DFT results

With GGA-PBEsol, we obtain for Ca6GeO8 in Fm-3m an effective mass of electrons of 0.41 m₀.

With vdW-DF-cx, we obtain for CoGe4Pd in R-3m, rhombohedral (-1% biaxial strain parallel to (0001)) an electronic density of states near the Fermi level (within about 0.2 eV) of 0.378 states/eV per atom.

Calculations on RuTaCN in Amm2 with PET-OMat-S (machine-learned potential) (remark: without LO-TO splitting) yield a highest optical phonon frequency at Γ of 667 1/cm.

Calculations on LiAgPtSn in F-43m with r2SCAN meta-GGA yield a formation energy from the elements of -0.42 eV/atom.

In the lab, GaAs (phase not stated) shows a band gap of 1.4 eV (n+ layer, rounded value). Calculations on rock salt gallium arsenide with HISS yield a theoretical bandgap energy of 0.00 eV.

Calculations on Al2InN4Sc in P-4m2, tetragonal with TASK yield an effective mass of electrons of 0.33 m₀.

With r2SCAN meta-GGA, we obtain for ordered Ga2Te1.5Se1.5 in P1, triclinic (at 4 gigapascals) a d_max from Ga to its first coordination shell of 2.630 Å and a volume change of -10.00 %.

Calculations on SnO in Pmn21 (+2.4% shear strain between [100] and [001]) with r2SCAN+rVV10 yield a strain energy of 0.984 meV/atom and a stress in shear of 0.692 GPa.

With BEEF-vdW, we obtain for Al5N2P3 in R3m, rhombohedral (remark: without LO-TO splitting) a highest optical phonon frequency at Γ of 703 1/cm.

With rev-vdW-DF2, we obtain for Al2CaMgPt2 in P-3m1, trigonal (remark: doubtful: it includes the strain energy of another functional's geometry) a formation energy from the elements of -0.86 eV/atom.

Calculations on AsAuCa2 in Fm-3m, cubic with r2SCAN meta-GGA yield an average volume per atom of 23.6 Å^3/atom.

Calculations on Al3PAsSb in C222 with PET-OMat-S (machine-learned potential) yield a VRH shear modulus G of 36.65 GPa, a VRH Young's modulus of 92.29 GPa, a Poisson's ratio (Voigt–Reuss–Hill average) of 0.259, a Vickers hardness H_V from an empirical formula of 5.534 GPa, a longitudinal sound velocity v_l (polycrystalline) of 5.701 km s⁻¹ and a v_t (polycrystal) of 3.251 km s⁻¹.

With r2SCAN meta-GGA, we obtain for Cd2InKS2Se2 in Fmm2, orthorhombic a softest optical mode frequency at q = 0 (negative if unstable) of 48.53 1/cm, an average high-frequency dielectric constant of 5.410 and an isotropically averaged refractive index n(λ → ∞) of 2.326.

Calculations on AsRuSb in Pmn2_1, orthorhombic with HSE12 yield a theoretical bandgap energy of 1.01 eV.

Calculations on LaPdZn2Al in Imm2 with PET-OMat-S (machine-learned potential) yield a bulk elastic modulus of 76 GPa.

With HISS, we obtain for L12 Ag3In a theoretical bandgap energy of 0.00 eV.